First-principles data

Q: What does HSE give for Sn2Ge8S2TeSe7 [Pm] (remark: doubtful: it includes the strain energy of another functional's geometry)?
A: The mixing energy relative to SnGe₄SSe₄ and SnGe₄STe₄ in the R3m structure is 1.999 meV per atom.